Computed values

compound	symmetry	case	functional	remark	result
Mo4S3Se2Te3	Cm	-	PBE+D3(BJ)	-	formation energy -0.6 eV/atom
MgZn2-type Mg2Ba	-	(10-10) facet, 5.6 Å film	DFT-LDA	doubtful	density of states within about 0.2 eV of the Fermi level 1.088 states/eV per atom